Q: What does HSE06 give for Be on Al's site next to Sc on Al's site in wurtzite AlN (space group P63mc) (charge +1, spin 1, about C1 symmetry, nucleus: Be with 3 N at 1.67 to 1.71 Å, part of the defect, 2.57 Å from the atom with the most spin)?
A: The principal ⁹Be hyperfine value (smallest in size) is 3.13 MHz, the principal ⁹Be hyperfine value (middle in size) is 4.11 MHz and the principal ⁹Be hyperfine value (largest in size) is 4.36 MHz.